Calculated properties

[learned potential, on a structure that it relaxed and DFT didn't] (11-20) intermetallic NiPtSn2 surface (#187): MLIP adsorption energy of CH3 at the MLIP-relaxed geometry, without DFT relaxation = 0.47 eV